[PBEsol] cubic titanium monohydride (space group Fm-3m): DOS near EF (about ±0.4 eV) = 0.862 states/eV per atom